Computed values

Q: What does r²SCAN+rVV10 give for orthorhombic W$_{3}$KTe$_{3}$ (space group Pnma)?
A: The V/N is 28.0 Å³ per atom.

Q: What does r2SCAN give for the (011) facet of monoclinic ScCu$_{12}$Bi$_{10}$GdSr$_{12}$S$_{36}$ (space group Pm)?
A: The specific surface energy is 0.40 J m⁻².

Task: estimate the r²SCAN+rVV10 result for monoclinic AuCsTeS$_{2}$ (space group C2/m).
Answer: compression modulus 19 GPa

Task: estimate the r²SCAN+rVV10 result for orthorhombic AlMgLiK$_{3}$SbAs$_{2}$ (space group Ibam).
Answer: V/N 26.7 Å³ per atom